## trigonal Mo₂SSe₃ (space group P3̄m1, #164), P3̄m1 ordering, 5% unlike pairs
B3LYP results
remark: doubtful: it includes the strain energy of another functional's geometry
energy relative to the P3m1 order: 0.388 meV/atom